Computed values

Compound	Symmetry	Case	Method	Result
RbLiBr2	Immm	uniaxial strain ε = +1.5% along [100]	DFT (PBEsol)	strain energy 0.480 meV/atom; uniaxial stress σ (positive in tension) 0.335 GPa
Al5As4Sb	I-4m2	+0.5% uniaxial strain along [001]	GFN1-xTB (tight binding)	strain energy 0.076 meV/atom; uniaxial stress σ (positive in tension) 0.219 GPa
ZrS3	P21/m	+0.75% uniaxial strain along [100]	rev-vdW-DF2	strain energy 0.358 meV/atom; uniaxial stress σ (positive in tension) 0.738 GPa
BaSr3Mg2As4	Cm	uniaxial strain ε = +0.75% along [001]	DFT (r2SCAN)	strain energy 0.242 meV/atom; uniaxial stress σ (positive in tension) 0.347 GPa
wurtzite MgSe	P63mc	uniaxial strain ε = +2.25% along [1-100]	PET-OMat-S+D3(BJ) (machine-learned potential)	strain energy 1.617 meV/atom; uniaxial stress σ (positive in tension) 0.925 GPa
MgB2GeO6	R-3	biaxial ε∥ = +1.5%, (11-20) plane	DFT-LDA	strain energy 4.093 meV/atom; direction-averaged in-plane stress σip (positive for tension) 4.976 GPa
MgCuO2	Cmme	-3% uniaxial strain along [010]	SevenNet-0 (machine-learned potential)	strain energy 5.716 meV/atom; uniaxial stress σ (positive in tension) -6.607 GPa
La4Se3SCl4	Pm	+2.4% biaxial strain in the (001) plane, other dimensions held	DFT (r2SCAN)	strain energy 12.39 meV/atom; direction-averaged in-plane stress σip (positive for tension) 3.043 GPa
RbScGeCl6	P312	biaxial ε∥ = -2.25%, (10-10) plane	GAM	strain energy 2.473 meV/atom; direction-averaged in-plane stress σip (positive for tension) -0.409 GPa
Ra2ZrSnO6	Fm-3m	biaxially strained by +2% in the (001) plane, cell otherwise fixed	PET-MAD-S 1.6 (machine-learned potential)	strain energy 12.55 meV/atom; direction-averaged in-plane stress σip (positive for tension) 6.358 GPa
Sr2TaNbF14	Pm	biaxial ε∥ = +0.75%, (001) plane	DFT (PBEsol)	strain energy 0.391 meV/atom; direction-averaged in-plane stress σip (positive for tension) 0.627 GPa
AlBNAs	R3m	biaxially strained by -3% in the (11-20) plane, cell otherwise fixed	MS2	strain energy 31.03 meV/atom; direction-averaged in-plane stress σip (positive for tension) -14.16 GPa